Computed values

Calculations on polar orthorhombic (Pca21) HfO2 with N on 3.12% of the anion sites and compensating vacancies on 1.56% of the O sites ((111) film at 0% biaxial strain, Hf32O61N2 cell, uniform polarization reversal with the polar and spacer layers swapping roles) with r2SCAN+rVV10 (remark: this method missed its lab check; another path to the same state is lower; real films switch at far lower fields) yield an intrinsic coercive field from the maximum slope of the switching path, forward of 17.1 MV/cm and an intrinsic Ec from the steepest slope of the path (backward) of 14.4 MV/cm. With r²SCAN, we obtain for wurtzite AlN co-doped with Zn (16.7% of cation sites) and Si (16.7% of cation sites) ((0001) film at 0% biaxial strain, one quasi-random Al32Zn8Si8N48 cell, uniform polarization reversal through the layered hexagonal structure) (remark: the same calculation in r2SCAN+rVV10 missed its lab check; real films switch at far lower fields) an intrinsic coercive field from the maximum slope of the switching path, forward of 42.2 MV/cm and an intrinsic Ec from the steepest slope of the path (backward) of 42.9 MV/cm. Calculations on wurtzite ZnO doped with Sn (4.17% of cation sites), charge-compensated by cation vacancies (4.17% of cation sites) (stress-free, one quasi-random Zn44Sn2O48 cell, uniform polarization reversal through the layered hexagonal structure) with PBEsol (remark: the same calculation in r2SCAN+rVV10 missed its lab check; real films switch at far lower fields) yield an intrinsic coercive field from the maximum slope of the switching path, forward of 11.4 MV/cm and an intrinsic Ec from the steepest slope of the path (backward) of 12.3 MV/cm. With LDA, we obtain for Al-doped polar orthorhombic ZrO2 (Pca2₁) with Al on 12.5% of cation sites and charge-compensating vacancies on 3.12% of O sites ((111) film at +2% biaxial strain, one quasi-random Zr28Al4O62 cell, uniform polarization reversal with oxygen crossing the cation planes, through Pbcm) (remark: the same calculation in r2SCAN+rVV10 missed its lab check; the polar phase is strongly distorted; real films switch at far lower fields) an intrinsic coercive field from the maximum slope of the switching path, forward of 18.6 MV/cm and an intrinsic Ec from the steepest slope of the path (backward) of 11.7 MV/cm. With r2SCAN+rVV10, we obtain for ZrO2 (Pca2₁) doped with Sn at 6.25% of the cation sublattice ((111) film at +2% biaxial strain, one quasi-random Zr30Sn2O64 cell, uniform polarization reversal with the polar and spacer layers swapping roles) (remark: this method missed its lab check; another path to the same state is lower; real films switch at far lower fields) an intrinsic coercive field from the maximum slope of the switching path, forward of 11.1 MV/cm and an intrinsic Ec from the steepest slope of the path (backward) of 11.0 MV/cm. Calculations on La-doped polar orthorhombic HfO2 (Pca2₁) with La on 6.25% of cation sites and charge-compensating vacancies on 1.56% of O sites ((111) film at -1% biaxial strain, one quasi-random Hf30La2O63 cell, uniform polarization reversal with the polar and spacer layers swapping roles) with r2SCAN+rVV10 (remark: this method missed its lab check; real films switch at far lower fields) yield an intrinsic coercive field from the maximum slope of the switching path, forward of 11.4 MV/cm and an intrinsic Ec from the steepest slope of the path (backward) of 10.4 MV/cm. Calculations on Ca-doped polar orthorhombic Hf0.75Zr0.25O2 (Pca2₁) with Ca on 6.25% of cation sites and charge-compensating vacancies on 3.12% of O sites (stress-free, one quasi-random Hf23Zr7Ca2O62 cell, uniform polarization reversal with oxygen crossing the cation planes, through Pbcm) with r2SCAN+rVV10 (remark: this method missed its lab check; real films switch at far lower fields) yield an intrinsic coercive field from the maximum slope of the switching path, forward of 18.6 MV/cm and an intrinsic Ec from the steepest slope of the path (backward) of 18.5 MV/cm. With r²SCAN, we obtain for the polar Pca2₁ phase of HfO2 with 3.12 cat.% Ca and 3.12 cat.% W (stress-free, one quasi-random Hf30CaWO64 cell, uniform polarization reversal through the tetragonal structure) (remark: the same calculation in r2SCAN+rVV10 missed its lab check; probably an upper bound; real films switch at far lower fields) an intrinsic coercive field from the maximum slope of the switching path, forward of 12.6 MV/cm and an intrinsic Ec from the steepest slope of the path (backward) of 11.3 MV/cm. Calculations on Pca2₁ ZrO2 ((011) film at +3% biaxial strain, uniform polarization reversal with oxygen crossing the cation planes, through Pbcm) with r²SCAN (remark: the same calculation in r2SCAN+rVV10 missed its lab check; real films switch at far lower fields) yield an intrinsic coercive field from the maximum slope of the switching path, forward of 13.3 MV/cm and an intrinsic Ec from the steepest slope of the path (backward) of 13.3 MV/cm. Calculations on Sr-doped polar orthorhombic ZrO2 (Pca2₁) with Sr on 6.25% of cation sites and charge-compensating vacancies on 3.12% of O sites ((111) film at -2% biaxial strain, one quasi-random Zr30Sr2O62 cell, uniform polarization reversal with oxygen crossing the cation planes, through Pbcm) with LDA (remark: the same calculation in r2SCAN+rVV10 missed its lab check; real films switch at far lower fields) yield an intrinsic coercive field from the maximum slope of the switching path, forward of 13.3 MV/cm and an intrinsic Ec from the steepest slope of the path (backward) of 15.9 MV/cm. Calculations on Al,H-codoped polar orthorhombic HfO2 (Pca2₁) with Al on 6.25% of cation sites and H on 3.12% of anion sites (stress-free, one quasi-random Hf30Al2O62H2 cell, uniform polarization reversal through the tetragonal structure) with LDA (remark: the same calculation in r2SCAN+rVV10 missed its lab check; the tetragonal structure is distorted; real films switch at far lower fields) yield an intrinsic coercive field from the maximum slope of the switching path, forward of 15.3 MV/cm and an intrinsic Ec from the steepest slope of the path (backward) of 11.8 MV/cm. With r²SCAN, we obtain for wurtzite GaN co-doped with Sr (12.5% of cation sites) and Ge (12.5% of cation sites) (stress-free, one quasi-random Ga36Sr6Ge6N48 cell, uniform polarization reversal through the layered hexagonal structure) (remark: the same calculation in r2SCAN+rVV10 missed its lab check; real films switch at far lower fields) an intrinsic coercive field from the maximum slope of the switching path, forward of 52.5 MV/cm and an intrinsic Ec from the steepest slope of the path (backward) of 54.8 MV/cm. With PBEsol, we obtain for Hf0.5Zr0.5O2 (Pca2₁) doped with Ti at 12.5% of the cation sublattice ((001) film at 0% biaxial strain, one quasi-random Hf14Zr14Ti4O64 cell, uniform polarization reversal with the polar and spacer layers swapping roles) (remark: the same calculation in r2SCAN+rVV10 missed its lab check; real films switch at far lower fields) an intrinsic coercive field from the maximum slope of the switching path, forward of 11.7 MV/cm and an intrinsic Ec from the steepest slope of the path (backward) of 10.5 MV/cm. Calculations on HfO2 (Pca2₁) doped with Sn at 6.25% of the cation sublattice ((001) film at 0% biaxial strain, one quasi-random Hf30Sn2O64 cell, uniform polarization reversal with the polar and spacer layers swapping roles) with LDA (remark: the same calculation in r2SCAN+rVV10 missed its lab check; real films switch at far lower fields) yield an intrinsic coercive field from the maximum slope of the switching path, forward of 17.5 MV/cm and an intrinsic Ec from the steepest slope of the path (backward) of 17.6 MV/cm. With PBEsol, we obtain for the polar Pca2₁ phase of ZrO2 with 6.25 cat.% Ba and 12.5 cat.% Nb (stress-free, one quasi-random Zr26Nb4Ba2O64 cell, uniform polarization reversal with the polar and spacer layers swapping roles) (remark: the same calculation in r2SCAN+rVV10 missed its lab check; real films switch at far lower fields) an intrinsic coercive field from the maximum slope of the switching path, forward of 9.6 MV/cm and an intrinsic Ec from the steepest slope of the path (backward) of 8.3 MV/cm. With PBEsol, we obtain for wurtzite Al0.75Sc0.25N with P on 4.17% of the anion sites (stress-free, one quasi-random Al36Sc12P2N46 cell, uniform polarization reversal through the layered hexagonal structure) (remark: the same calculation in r2SCAN+rVV10 missed its lab check; real films switch at far lower fields) an intrinsic coercive field from the maximum slope of the switching path, forward of 18.1 MV/cm and an intrinsic Ec from the steepest slope of the path (backward) of 15.7 MV/cm.